Formula; Space group; Case; Theory; Result
AgCd2InSe4; I-42m; start: r²SCAN, carriers: both; G0W0 from r2SCAN, with spin-orbit coupling where it matters, averaged at 300 K, over all directions; "average electron effective mass (G0W0) 0.11 m₀; average hole effective mass (G0W0) 0.72 m₀"
BaTe2; I4/mcm; start: r²SCAN, carriers: electrons; G0W0 from r2SCAN, with spin-orbit coupling where it matters, averaged at 300 K, over all directions; average electron effective mass (G0W0) 0.49 m₀
YCuW₂O₈; P2/c, monoclinic; start: r²SCAN, carriers: electrons; G0W0 from r2SCAN, with spin-orbit coupling where it matters, averaged at 300 K, over all directions; average electron effective mass (G0W0) 2.48 m₀
InAlO₃; P6₃/mmc, hexagonal; start: r²SCAN, carriers: electrons; G0W0 from r2SCAN, with spin-orbit coupling where it matters, averaged at 300 K, over all directions; average electron effective mass (G0W0) 0.28 m₀
ilmenite-type MgGeO3; R-3; start: r²SCAN, carriers: electrons; G0W0 from r2SCAN, with spin-orbit coupling where it matters, averaged at 300 K; average electron effective mass (G0W0) 0.35 m₀